Boltzmann equation in r2SCAN run on Cd3MnTe4 (Pmm2) (remark: without scattering by spins) finished: ratio of the best direction's lattice thermal conductivity to the worst's at 300 K by the Boltzmann equation in r2SCAN = 1.13, lattice thermal conductivity in its worst direction at 300 K by the Boltzmann equation in r2SCAN = 4.56 W/(m K), mean lattice thermal conductivity at 300 K by the Boltzmann equation in r2SCAN = 4.80 W/(m K), mean lattice thermal conductivity in r2SCAN at 300 K in grains of 50 nm = 1.6 W/(m K)
Boltzmann equation in r2SCAN run on praseodymium chromium boride (PrCrB4) (Pbam, no. 55) (remark: without scattering by electrons or spins; metallic, and in good metals electrons carry most of the heat; the lattice part leaves out scattering by electrons, so may be too high) finished: ratio of the best direction's lattice thermal conductivity to the worst's at 300 K by the Boltzmann equation in r2SCAN = 1.73, lattice thermal conductivity in its worst direction at 300 K by the Boltzmann equation in r2SCAN = 25.79 W/(m K), mean lattice thermal conductivity in r2SCAN at 300 K = 33.0 W/(m K)